{"formula": "CH3OH(ads) → CH3O(ads) + H(ads) on Mo(110) at a Br precoverage of 6.2 nm⁻²", "case": "1.12 nm² surface supercell", "xc": "rev-vdW-DF2", "O-H distance in the transition state (breaking bond) [Å]": 1.18, "magnitude of the transition state's imaginary frequency (rigid slab) [cm-1]": 1013, "net Bader charge on the adsorbate in the transition state [e]": -0.34, "zero-point correction to the forward barrier [eV]": -0.19}
{"formula": "loss of one H atom from adsorbed CH3OH to the Ru(10-11) surface, leaving CH3O* and H*", "xc": "rev-vdW-DF2", "O-H distance in the transition state (breaking bond) [Å]": 1.27, "magnitude of the transition state's imaginary frequency (rigid slab) [cm-1]": 1305, "net Bader charge on the adsorbate in the transition state [e]": -0.25, "zero-point correction to the forward barrier [eV]": -0.21}
{"formula": "reaction CH3CH2OH* + Cl* → CH3CH2O* + HCl* on Rh(111) precovered with 6.0 Cl per nm²", "case": "1.01 nm² surface supercell", "xc": "rev-vdW-DF2", "O-H distance in the transition state (breaking bond) [Å]": 1.54, "H-Cl distance in the transition state (forming bond) [Å]": 1.37, "magnitude of the transition state's imaginary frequency (rigid slab) [cm-1]": 73, "net Bader charge on the adsorbate in the transition state [e]": -0.44, "zero-point correction to the forward barrier [eV]": -0.12}